Simulation summary

A (10-10)-oriented surface of Au5Ba in P6/mmm, #191 (thickness t = 16.0 Å) was studied in HISS, where its DOS near EF (about ±0.2 eV) equals 0.289 states/eV per atom.